{"compound": "C49 ZrSi2(021) slab", "method": "PET-MAD", "non-dissociative N2 adsorption energy for structures optimised and evaluated with a machine-learning interatomic potential [eV]": -0.14}